Task: estimate the LAK result for substitutional Ge on the P site (next to 4 Ga) in In₂Ga₄P₅As (space group R3) (substitution level 1/10) (remark: doubtful: it includes the strain energy of another functional's geometry).
Answer: substitution energy 1.62 eV

Q: What does SG4 give for Bi₂InO₄F (space group C2/m)?
A: The mean electron effective mass is 0.49 m_e.